sinoite (disilicon dinitride oxide), zinc-for-silicon substitution (ZnSi), μ_tot(q = 0) = 2 μB, μ_tot(q = -1) = 1 μB, q = -1 in a metastable atomic configuration / DD-r2SCAN (remark: such values missed their lab check) / vertical emission energy if radiative (electron capture at charge 0) 4.79 eV / vertical photoionization energy (electron release from charge -1) 6.89 eV / vertical emission energy if radiative (hole capture at charge -1) 1.16 eV / vertical photoionization energy (hole release from charge 0) 3.26 eV
amorphous Al₂O₃ surface with F at an areal density of 7.2 atoms/nm², surface F atom (bonded to Al; 0.1 Å below the adsorbate-free surface's top heavy atom) beside intact adsorbed TiCl4, coverage = 0.90/nm2 / r2SCAN ΔSCF on r2SCAN+rVV10 geometries (remark: its lab check passed, but had no case like this; one small patch, and a learned potential made the glass; the surface is metastable, as it has a lower form; partly dissociated, with a bond stretched by over 18%; a bond of the surface opens) / core-level F 1s binding energy (from the vacuum level of the adsorbate-free surface, calibrated to one measured line) 691.56 eV
InP (F-43m) with C on 1.56% of the P sites (3.1×10²⁰ cm⁻³), periodic array of neutral dopants, at the undoped r2SCAN+rVV10 lattice, no spin-orbit coupling / LAK on r2SCAN geometries (remark: not checked against measurements) / shift of the valence band edge on doping (aligned at the host's cores) 0.032 eV / spectral weight kept by the valence band edge 98 % / share of the valence band edge on C 2.0 % / shift of the conduction band edge on doping (aligned at the host's cores) -0.038 eV / spectral weight kept by the conduction band edge 97 % / share of the conduction band edge on C 1.5 %
aqueous conversion of [MnF(H2O)5]⁺ (octahedral, sextet) to [MnF(H2O)4]⁺ (trigonal bipyramidal, sextet), atom balance closed with H2O(liq) / ωB97M-V/SMD//B3LYP-D4 with no outer waters (remark: not checked against measurements) / standard Gibbs energy change at 25 °C 10.2 kJ/mol